Calculated properties

ScNiGa₂ (Cmcm), (0 1 0) facet | RPBE | energy of hydrogen adsorption with the revised Perdew–Burke–Ernzerhof (RPBE) functional: -0.11 eV | energy of sulfur adsorption with the revised Perdew–Burke–Ernzerhof (RPBE) functional: -1.94 eV | hydrogen adsorption energy minus sulfur adsorption energy calculated with the RPBE functional: 1.83 eV
olivine-type Mg₂GeSe₄, (1 2 1) facet | r2SCAN meta-GGA | specific surface energy: 0.41 J m-2